compound & symmetry & method & remark & result \\
\hline
MnC2N2SeS & Cm, No. 8 & vdW-DF2 & not the ground state & magnetic moment 0.71 μB/atom \\
SrPtSO6 & P312 & BEEF-vdW & - & volume 12.9 Å³/atom \\